YPd$_{4}$As$_{2}$ (#65) was studied in r2SCAN, where its avg. Bader charge (Y) equals 1.85 e, its avg. Bader charge (Pd) equals -0.33 e and its avg. Bader charge (As) equals -0.26 e.
Within r2SCAN, Ti$_{6}$GeTe$_{2}$ (#189) is found to have a J$_{s}$ of 0.17 T and a spin polarization at E$_{F}$ of 54 %.